Task: estimate the DD-r²SCANH with spin-orbit coupling result for BeAg2SiTe4 (space group I-4, No. 82).
Answer: theoretical band gap E_g 1.62 eV

Task: estimate the r2SCAN meta-GGA result for Al2Ca3O6 (space group R-3, No. 148).
Answer: shear elastic modulus 55 GPa and E 143 GPa
Experiment gives Al2Ca3O6 (Pa-3) a Young's modulus of 145 GPa.

Task: estimate the r²SCAN+U result for W2CoYO8 (space group P2, No. 3) (remark: the magnetic order is undecided).
Answer: total magnetic moment per atom 0.00 μB per atom

Q: What does r²SCAN+rVV10 give for ordered CdTe0.8S0.2 (space group R3m, No. 160)?
A: The atomic volume is 32.6 Å³ per atom.

Q: What does r²SCAN+rVV10 give for Y5SbTe4 (space group I4/mmm, No. 139)?
A: The specific surface energy of the easiest face in its most favourable termination is 0.45 J/m².

Task: estimate the r²SCAN+rVV10 result for La4GaI5 (space group C2/m).
Answer: bulk modulus B_0 24 GPa

Q: What does r²SCANh give for MnAu8Sc7S16 (space group C2/m)?
A: The density ρ is 5.68 g/cm^3 and the decomposition energy (negative if stable) is 39 meV atom⁻¹.

Task: estimate the r2SCAN meta-GGA result for BeSr2N2 (space group I4/mmm, No. 139).
Answer: bulk modulus B_0 77 GPa

Task: estimate the HSE06 hybrid DFT result for Cu2ZnSiSe4 (space group Pmn21).
Answer: theoretical band gap E_g 1.68 eV
Experimentally, Cu2ZnSiSe4 (Pmn21) has a band gap of 2.2 eV (orthorhombic, wurtzite-derived).

Task: estimate the HSE06 hybrid DFT result for Zn2AgBO4 (space group I-42m, No. 121).
Answer: theoretical band gap E_g 2.08 eV

Task: estimate the r²SCAN+rVV10 result for Bi2Ba2O5 (space group P21/c, No. 14).
Answer: self-trapped hole level depth 1.02 eV and hole self-trapping energy 0.304 eV

Q: What does HSE06 with spin-orbit coupling where it matters, at 300 K give for InBiO4 (space group P2/c, No. 13) (carriers: electrons)?
A: The m*_DOS,e (HSE06) is 0.16 mₑ.

Q: What does r²SCAN+rVV10 give for the (11-20) surface plane of ScSbSe3 (space group R3m, No. 160)?
A: The surface formation energy is 0.72 J/m².

Task: estimate the r2SCAN meta-GGA result for Zr2TaC2 (space group P3m1).
Answer: density ρ 8.80 g/cm^3, decomposition energy (negative if stable) 114 meV atom⁻¹, cohesive energy (E_coh) 7.66 eV/atom and electronic density of states at the Fermi level N(E_F) 0.44 per eV per atom

Task: estimate the r2SCAN meta-GGA result for FeNi12Si3 (space group P4/mmm).
Answer: atomic volume 10.5 Å³ per atom

Q: What does r2SCAN meta-GGA give for AlAu11Ca (space group C2/m, No. 12)?
A: The atomic volume is 18.8 Å³ per atom.

Q: What does r2SCAN meta-GGA give for RhPd3 (space group I4/mmm)?
A: The formation energy from the elements is 0.06 eV/atom.

Task: estimate the r2SCAN meta-GGA result for RhCoY3 (space group P21/m, No. 11).
Answer: atomic volume 23.2 Å³ per atom

Q: What does DD-RSH-CAM with spin-orbit coupling give for Pd3Nb2Se8 (space group Pbam, No. 55)?
A: The theoretical DD-RSH-CAM minimum direct gap minus fundamental gap is 0.08 eV.

Task: estimate the r2SCAN meta-GGA result for MoAlGe (space group P3212).
Answer: atomic volume 14.9 Å³ per atom

Task: estimate the r2SCAN meta-GGA result for the (010) surface plane of ordered CuIn0.5Al0.5SeS (space group P1, No. 1).
Answer: surface formation energy 0.46 J/m²

Q: What does r2SCAN meta-GGA give for MgAg2SiS4 (space group I-4, No. 82)?
A: The total magnetic moment per atom is 0.00 μB per atom.

Task: estimate the r²SCAN+rVV10 result for Be2Hf (space group P6/mmm, No. 191).
Answer: formation energy from the elements -0.19 eV/atom

Q: What does r2SCAN meta-GGA give for the (110) surface of CuGa2Te4 (space group I-4)?
A: The surface formation energy is 0.37 J/m².